Crystal; Space group; Case; Method; Result
CdAl2HfO6; P-6m2; -; DFT-r2SCAN; "reflectance at 589 nm 6.759 %; refractive index at a wavelength of 589 nm 1.694; extinction coefficient at 589 nm 0.097; refractive index at a wavelength of 193 nm 2.111; extinction coefficient at 193 nm 0.595"
PbH3BrClF; Pnma, #62; 1 GPa; HSE06+D3(BJ); cell volume per atom 18 Å³ per atom